Computed values

r2SCAN run on Ca2CoC2N2 in Ibam, Al substitutional on Co (Al_Co), 1 in every 4 substituted finished: DOS within ~0.4 eV of E_F = 0.256 states/eV per atom
PBEsol run on V4CoNi4 intermetallic in I4/mmm finished: DOS within ~0.4 eV of E_F = 1.262 states/eV per atom, energy of mixing ΔE_mix (reference states: V4Co5 and V4Ni5, both in space group I4/mmm) = 20.67 meV atom⁻¹
r2SCAN run on Ti3C2Si in P6_3/mmc, Nb substitutional on Ti (Nb_Ti) (3-fold site), 1 in every 24 substituted finished: DOS within ~0.4 eV of E_F = 0.301 states/eV per atom
r2SCAN run on tungsten tin sulfide WSnS4, freestanding sheet (remark: doubtful) finished: DOS within ~0.4 eV of E_F = 0.355 states/eV per atom
PBEsol run on Be2Hf in P6/mmm, Ga substituting for Be, 1 in 24 finished: DOS within ~0.4 eV of E_F = 0.555 states/eV per atom
PBEsol+U run on uraninite (uranium dioxide) (remark: doubtful) finished: DOS within ~0.4 eV of E_F = 0.755 states/eV per atom, spin polarization near the Fermi level = 100 %
PBEsol run on Y2IrGa3 intermetallic in P6_3/mmc finished: DOS within ~0.4 eV of E_F = 0.553 states/eV per atom
PBEsol run on La2GaAl5 intermetallic in Amm2 finished: DOS within ~0.4 eV of E_F = 0.351 states/eV per atom
SCAN run on strontium rhodium cobalt oxide SrRhCoO6 in P312, neutral Rh interstitial (Rh_i), simulation box of 27 atoms (remark: doubtful: the average over energy may be far from the value at the Fermi level itself, and can even change the other way) finished: DOS within ~0.4 eV of E_F = 0.481 states/eV per atom, spin polarization near the Fermi level = -29.72 %
r2SCAN run on Ag5Cu2 intermetallic in C2/m finished: DOS within ~0.4 eV of E_F = 0.279 states/eV per atom
TM run on Pd2TeSe6 in P-31m finished: DOS within ~0.4 eV of E_F = 0.480 states/eV per atom
r2SCAN+rVV10 run on Ta6Cr5Mn intermetallic in Immm finished: DOS within ~0.4 eV of E_F = 0.928 states/eV per atom